ωB97X-D3(BJ) predicts that gaseous As(NH2)(OtBu)2 (name: aminobis(tert-butoxy)arsine) has a As-N distance of 1.822 Å, a shortest As-O distance (center to ligand) of 1.780 Å, a longest As-O distance (center to ligand) of 1.786 Å, a N-As-O angle of 96 degrees and a O-As-O angle of 95 degrees.